Calculated properties

compound & case & functional & remark & result \\
\hline
H interstitial close to the Si(111)/Si$_3$N$_4$ interface & 2.4 Å into the Si from interface 1, bonded to 1 Si at charge +1, bonded to 1 Si at charge -1 & HISS & one site in one model; the same calculation in HSE06 missed its lab check & U_eff (q = 0) -0.63 eV \\
Si interstitial near the SiO$_2$/Si$_3$N$_4$ interface & 2.3 Å into amorphous Si$_3$N$_4$ from interface 1, bonded to 2 N at charge +2 and to 1 N + 3 Si at charge -2 & HISS & one site in one model; includes a wider rearrangement of the stack; its rebonding leaves an atom further out short of a bond; the same calculation in HSE06 missed its lab check & U_eff (q = 0) 0.42 eV \\
a Si vacancy near the interface of SiO2 on 4H-SiC(1-100) & 0.2 Å into the 4H-SiC from interface 2, at a site bonded to 3 C + 1 O & hybrid DFT (HSE06) & one site in one model; a broken-symmetry spin state; this method missed its lab check & U_eff (q = -2) 0.95 eV \\
Ga substituting for Hf near the a-HfO$_2$/a-InGaZn$_4$O$_7$ interface & at a depth of 2.1 Å in amorphous HfO$_2$ from interface 2, 8-fold coordinated by O & HISS & one site in one model; involves a charge at which the stack's own anions bond to each other; the same calculation in HSE06 missed its lab check & U_eff (q = +1) 1.44 eV; U_eff (q = 0) -1.33 eV \\
an Al vacancy near the interface of SiO2 on the polar faces of Al0.25Ga0.75N & 5.9 Å into the Al0.25Ga0.75N from interface 1, the metal face, (0001), of Al0.25Ga0.75N against SiO2, at a site bonded to 4 N & DFT (r2SCAN) & one site in one model; not converged with the cell's size; an unsure charge correction; the same calculation in HSE06 missed its lab check & U_eff (q = -2) 0.51 eV \\
vacant As site near the interface of Al$_2$O$_3$ with As-terminated In$_{0.5}$Ga$_{0.5}$As(001) & 1.1 Å into the In0.5Ga0.5As from interface 1, the upper As-terminated (001) face of In0.5Ga0.5As against Al2O3, at a site bonded to 1 Al + 1 Ga + 1 In & HISS & one site in one model; not converged with the cell's size; a charge may be bound only by the small cell; the same calculation in HSE06 missed its lab check & U_eff (q = +1) 1.05 eV; U_eff (q = 0) 0.17 eV \\
H at an interstitial site near the interface between the MoS$_2$ monolayer and its amorphous SiO$_2$ overlayer & interface 2, 0.4 Å deep in monolayer MoS$_2$, binds 1 O when in charge state +1 and 1 S when in charge state -1 & TASK & one site in one model; not converged with the cell's size; its depth differs with its charge; the same calculation in HSE06 missed its lab check & U_eff (q = 0) 0.51 eV \\
N on O's site in amorphous In-Zn oxide (In:Zn = 5:1) & mean over sites & DFT (r2SCAN) & a learned potential made the glass; not checked against measurements, and a related check on crystals missed; a single hole may be bound too weakly & effective electron–electron correlation energy U 0.17 eV \\